DFT results

Calculations on a near-interfacial C_i defect in the Al2O3-on-4H-SiC(0001) structure (0.7 Å into the amorphous Al2O3 from interface 1, the Si face, (0001), of 4H-SiC against Al2O3, bonded to 1 C + 3 Si at charge +2, bonded to 4 Si at charge -2) with HSE06 (remark: one site in one model; the defect moves or rebonds away from this site; this method missed its lab check) yield an isotropic C-13 hyperfine coupling of the atom with the most spin (charge state -1) of 39.8 MHz.

With HSE06, we obtain for a Si vacancy near the 4H-SiC/nitrided SiO2 interface, polar faces (5.8 Å into the 4H-SiC from interface 1, the Si face, (0001), of 4H-SiC against nitrided SiO2, at a site bonded to 4 C) (remark: one site in one model; the defect moves or rebonds away from this site; this method missed its lab check) an isotropic C-13 hyperfine coupling of the atom with the most spin (charge state 0) of 55.4 MHz.